Simulation summary

Within RPA@r²SCAN, GeMo₂Ni₂Si₃ [P4mm] is found to have a ΔEf of -0.06 eV atom⁻¹. In₅ScTi₄ [P4/mmm] was studied in PET-OMat-S (machine-learned potential), where its ΔEf equals -0.21 eV atom⁻¹. Cs2AlGaC4O12 [P-1] was studied in DFT-r2SCAN, where its ΔEf equals -1.95 eV atom⁻¹. Within DFT-PBEsol, Hf3TiP4 [P-6m2] (P-6m2 order with 50% unlike pairs) is found to have a ΔEf of -1.35 eV atom⁻¹.